1. MgZr3 (space group Cmcm): r²SCAN mass density 5.38 g/cm^3, energy relative to competing phases 114 meV per atom, atomisation energy per atom 4.59 eV/atom, D(E_F) 1.15 per eV per atom
2. MnTc2Ge (space group Fm-3m, cubic): phonons alone in PBEsol, with the spins held in order, at 300 K electronic mean free path ℓ (300 K, phonon scattering only) 7.5 nm, ρ_ph(300 K) 17.90 μΩ cm
3. Ni4LuP2 (space group P4_2/mnm, tetragonal): r²SCAN, harmonic lowest zone-center optical phonon frequency from r2SCAN (imaginary modes shown as negative) 98 cm-1, highest zone-centre mode frequency from r²SCAN, neglecting LO–TO splitting 373 cm-1, lowest cell-doubling phonon frequency (r2SCAN, negative if imaginary) 72 cm-1, frequency of the most unstable phonon mode from r2SCAN (negative, or 0 if all modes are stable) 0 cm-1, maximum phonon frequency (r2SCAN) 397 cm-1, avg. phonon freq. (DFT, r2SCAN) 218 cm-1
4. VPaO5 (space group Pbcm, orthorhombic): HSE06 mean atomic volume 13 Å³ per atom
5. ScRh6P4 (space group P-6): r²SCAN E_p,mid/E_p,max of the three principal plasma energies 0.50, α_sol (flat surface) 49 %, visible light transmittance of a film 10 nm thick 21 %, localised surface plasmon Q factor (−ε_1/ε_2) for 633 nm light 0.00, optical reflectance for 633 nm light 48 %, variation of reflectance R with polarisation at 633 nm 4 points
6. Ta3S4 (space group P63/m): r²SCAN calculated band-gap energy 0.0 eV
7. Al2Si2O7 (space group C2/c, monoclinic): r²SCAN+U mass density 3.19 g/cm^3, energy relative to competing phases 8 meV per atom; vs experiment: Al2Si2O7 (metakaolinite): density = 2.6 g/cm³ (298 K)
8. RhNi2Sc8 (space group C2/m, monoclinic): linear response in r²SCAN λ_ep (r2SCAN) 0.40
9. InLiSiO4 olivine: r²SCAN shear modulus 64 GPa, E-modulus 161 GPa
10. Al2GeSe (space group I-42d, tetragonal), gap: HSE06, wavelength: 633, pitch: 285, height: 316: an index that was given by hand (remark: with an index that was given by hand) zone efficiency of a planar lens at 633 nm 71.8 %, real part of the film's complex refractive index at 633 nm 3.35, film extinction coefficient at 633 nm 0.02
11. TaCu2AgSe4 (space group P-42m, tetragonal): r²SCAN+rVV10 phononic thermal conductivity κ_ph parallel to the crystallographic a axis at room temperature from the BTE at the r2SCAN level 4.55 W m-1 K-1, phonon thermal conductivity along b at room temperature from r²SCAN Boltzmann transport calculations 4.55 W m-1 K-1, κ_L along c at room temperature (r2SCAN-BTE) 2.99 W m-1 K-1, Λ_50 at room temperature (phonon BTE, r2SCAN) 98.8 nm, direction-averaged phonon thermal conductivity of the isotopically pure crystal at room temperature from the Boltzmann transport equation with r2SCAN 4.07 W m-1 K-1, 4ph scattering rate Γ_4ph normalised by the total rate for heat-carrying modes at room temperature (BTE with r2SCAN force constants) 21.0 %
12. Zn3AuSr (space group I4mm, tetragonal): r²SCAN mass density 7.77 g/cm^3, energy relative to competing phases 33 meV per atom, atomisation energy per atom 2.32 eV/atom, D(E_F) 0.50 per eV per atom
13. Bi2OSe2 (space group P4/nmm, tetragonal): phonons at Γ and the response to a field (r²SCAN+rVV10) polar phonon effective energy ħω_eff 21 meV
14. Zn4CdSe5 (space group I-4, tetragonal), temperature: 300: Boltzmann equation in r²SCAN+rVV10 average lattice thermal conductivity at room temperature (r2SCAN+rVV10) 8.1 W m-1 K-1, lowest directional κ_L at room temperature (r2SCAN, phonon BTE) 7.60 W m-1 K-1, r2SCAN Boltzmann-transport lattice thermal conductivity anisotropy (highest/lowest direction) at room temperature 1.10, mean ratio of phonon line width to phonon frequency at room temperature (DFT-BTE, r2SCAN) 1.40 %, r2SCAN BTE coherent share of κ_lat at room temperature 2.00 %
15. ZnCo2Si (space group Fm-3m, cubic): r²SCAN α_sol (flat surface) 47 %, visible light transmittance of a film 200 nm thick 0.00 %, localised surface plasmon Q factor (−ε_1/ε_2) for 555 nm light 0.00, optical reflectance for 555 nm light 49 %
16. tau-Al3Co20B6: r²SCAN bulk modulus K 219 GPa